Simulation summary

MgTiIrZn (F-43m, #216) was studied in LDA, where its compression modulus equals 159 GPa.
NaAgCd2In2S6 (Pc, #7) (periodic 2/2 multilayer) was studied in PET-OMat-S (machine-learned potential), where its compression modulus equals 44 GPa.
TiNbMoRu4Ag (P4/mmm, #123) (periodic 1/1 multilayer) was studied in PET-MAD-S 1.6 (machine-learned potential), where its compression modulus equals 201 GPa.
NbSeSH (R3m, #160) (periodic 1/1 multilayer) was studied in rVV10, where its compression modulus equals 56 GPa.
Within PBEsol, Ba2Pt2InSnGe4 (P4mm, #99) (periodic 1/1 multilayer) is found to have a compression modulus of 80 GPa.
TaNb2WGa2 (P4mm, #99) (periodic 1/1 multilayer) was studied in PET-OMat-S (machine-learned potential), where its compression modulus equals 176 GPa.
CdHgSe2 (P-4m2) (1 + 1 superlattice) was studied in Stillinger-Weber (force field), where its compression modulus equals 53 GPa.
Within PET-OMat-S (machine-learned potential), Ca4Mg3Cd (Im-3m) is found to have a compression modulus of 25 GPa.
Within MACE-MPA-0 (machine-learned potential), Hf2Sc2IrNi2Zn (R-3m) (2 + 2 superlattice) is found to have a compression modulus of 122 GPa.
FeCo2Ir2ZnGa2 (P4mm, #99) (periodic 1/1 multilayer) was studied in r2SCAN, where its compression modulus equals 209 GPa.
Within PBEsol, CsGdSe2 (R-3m, #166) is found to have a compression modulus of 37 GPa.
KNaCu2TeSe (P3m1) (1 + 1 superlattice) was studied in PET-OMAD-S (machine-learned potential), where its compression modulus equals 36 GPa.
Within r2SCAN, SnGeO4 (P-421m, #113) (periodic 2/2 multilayer) is found to have a compression modulus of 226 GPa.
Within SG4, MgAs2 (I4122) is found to have a compression modulus of 42 GPa.
Sc4Co3Ga (P4/mmm, #123) was studied in MACE-MPA-0 (machine-learned potential), where its compression modulus equals 101 GPa.
Within PET-OMat-S (machine-learned potential), TiNbIr2SiGe (P-6m2, #187) (periodic 2/2 multilayer) is found to have a compression modulus of 209 GPa.